DFT results

LiAu (space group P4/nmm), 4:4 superlattice; SCAN; density of electronic states g(E) within roughly 0.4 eV on either side of the Fermi level: 0.303 states/eV per atom